Simulation summary

| Formula | Symmetry | Method | Result |
|---|---|---|---|
| PdSc3Si2 | Pnma, no. 62 | r²SCAN | magnetisation 0.047 T; spin polarisation at Fermi level -31 % |
| CoRuY4 | C2/c, no. 15 | r²SCAN | magnetisation 0.009 T; spin polarisation at Fermi level 3 % |
| Fe2Co2Pt3 | Cmmm | r²SCAN | magnetisation 1.42 T; spin polarisation at Fermi level -38 % |
| BaFeF6 | R-3m | r²SCAN+U | magnetisation 0.42 T; spin polarisation at Fermi level 100 % |
| PtRh3Sr2 | R-3m, no. 166 | r²SCAN | magnetisation 0.018 T; spin polarisation at Fermi level -22 % |
| RaCo2F6 | P-31m | r²SCAN+U | magnetisation 0.47 T |
| Sc6MnZn5 | Immm | r²SCAN | magnetisation 0.15 T; spin polarisation at Fermi level -31 % |
| Ni3Sr | Pmmn, no. 59 | r²SCAN | magnetisation 0.19 T; spin polarisation at Fermi level -40 % |
| CaNi9Sc2 | R-3m, no. 166 | r²SCAN | magnetisation 0.18 T; spin polarisation at Fermi level -40 % |
| AlGa2Ni9 | P4/mmm, no. 123 | r²SCAN | magnetisation 0.25 T; spin polarisation at Fermi level -60 % |
| HfNiPdRh | Pmmm, no. 47 | r²SCAN | magnetisation 0.12 T; spin polarisation at Fermi level -68 % |
| Ta3Fe3N | Fd-3m | r²SCAN | magnetisation 0.88 T; spin polarisation at Fermi level 94 % |